## gas-phase dissociative electron attachment e⁻ + SiMe3Cl → SiMe3 + Cl⁻
ωB97M-V//ωB97X-D3(BJ) results
remark: not checked against measurements
Eth (thermochemical, 0 K): 1.57 eV

## gas-phase electron-impact dissociative ionization e + HfH2Cl → HfH2⁺ + Cl + 2e
CCSD(T)//ωB97X-D3(BJ) results
remark: not checked against measurements
Eth (thermochemical, 0 K): 12.46 eV

## gas-phase dissociative ionization e⁻ + Zr(OMe)4(OH2) → Zr(OMe)3(OH2) + OCH3⁺ (rearranged) + 2 e⁻
r2SCAN-D4//ωB97X-D3(BJ) results
remark: not checked against measurements
Eth (thermochemical, 0 K): 12.07 eV

## gas-phase dissociative ionization e⁻ + SiF3(acac) → SiF2(acac) + F⁺ + 2 e⁻, acac: acetylacetonato
PBE0-D3(BJ)//ωB97X-D3(BJ) results
remark: not checked against measurements
Eth (thermochemical, 0 K): 22.30 eV

## electron-impact ion-pair formation from gas-phase PHF2 giving PHF⁺ and F⁻
PBE0-D3(BJ)//ωB97X-D3(BJ) results
remark: not checked against measurements
Eth (thermochemical, 0 K): 11.33 eV

## the gas-phase dissociative electron attachment e⁻ + Ru(CO)2(N2) → Ru(CO)(N2)⁻ + CO
r2SCAN-D4//ωB97X-D3(BJ) results
remark: not checked against measurements
Eth (thermochemical, 0 K): 0.53 eV

## dissociative electron attachment to gas-phase AlOF yielding O⁻ and AlF
ωB97M-V//ωB97X-D3(BJ) results
remark: not checked against measurements
Eth (thermochemical, 0 K): 2.50 eV

## gas-phase dissociative ionization e⁻ + TaCl4(OPh) → TaCl4⁺ + OPh + 2 e⁻
r2SCAN-D4//ωB97X-D3(BJ) results
remark: not checked against measurements
Eth (thermochemical, 0 K): 10.30 eV